Simulation summary

| compound | symmetry | system | theory | remark | quadrupole coupling eQVzz/h of ⁶⁹Ga [MHz] | net spin on the atom (in its Voronoi cell) [electrons] |
|---|---|---|---|---|---|---|
| wurtzite GaN | P63mc | Li on Ga's site next to O on N's site, charge +1, spin 1, about C1 symmetry, nucleus: Ga with 4 N at 1.93 to 1.95 Å, 1.95 Å from the atom with the most spin, the highest in isotropic coupling's size of 3 such | PBEsol on HSE06 geometries | - | 8.51 | 0.001 |
| beta-Ga2O3 | C2/m | C_i defect, charge +1, spin 1/2, about C1 symmetry, nucleus: Ga with 6 O at 1.91 to 2.10 Å, 2.76 Å from the atom with the most spin | r2SCAN on HSE06 geometries | this charge is never the stable one | 14.2 | 0.008 |